Compound, Symmetry, Functional, Result, experimental value
wurtzite SiC, -, PBEsol, lowest zone-centre optic mode frequency (negative when imaginary) 253.4 1/cm; orientation-averaged phonon thermal conductivity at 300 K 492.4 W/mK; phonon thermal conductivity perpendicular to the c-axis at 300 K 510.9 W/mK; phonon thermal conductivity along the c-axis at 300 K 455.4 W/mK; orientation-averaged phonon thermal conductivity at 300 K for isotopically pure material 558.0 W/mK, "SiC (4H, P63mc): thermal conductivity = 345 W/(m K) (single crystal, along c, 300 K, semi-insulating); SiC (6H, P63mc): thermal conductivity = 4.9 W/(cm K) (300 K), thermal conductivity = 4.9 W/(cm K) (in the basal plane, 298 K)"
VCu7, Fm-3m, r2SCAN, lowest zone-centre optic mode frequency (negative when imaginary) 104.8 1/cm, -